First-principles data

| Compound | Space group | Case | Theory | Remark | Energy per atom referenced to the C222-ordered phase with 100% unlike pairs [meV per atom] |
|---|---|---|---|---|---|
| monoclinic TiZr₂HfO₈ | No. 3 | P2 atomic arrangement with 25% mixed pairs | PBE0 | doubtful: it includes the strain energy of another functional's geometry | 0.310 |